| Formula | Symmetry | Theory | Shear modulus [GPa] | Modulus of elasticity [GPa] |
|---|---|---|---|---|
| Ti3AlB4 | Pmmm | r²SCAN+rVV10 | 188 | 432 |
| RbPt4Ge4 | I4/m | r²SCAN | 43 | 115 |
| HfMoSi | Pnma | r²SCAN | 113 | 286 |
| Ca₁₅Cu₁₆ZnO₃₂ | C2/m | r²SCAN+U | 61 | 158 |
| Mg₇Sb₁₀O₁₈Br₈ | P1̄ | r²SCAN+U+rVV10 | 15 | 39 |
| SbB₁₅Se₁₆ | Cm | r²SCAN+D4 | 28 | 67 |
| Cu₃In₂ | P3̄m1 | r²SCAN | 33 | 89 |
| Hf7Zr8WO32 | I-42m | r²SCAN | 67 | 181 |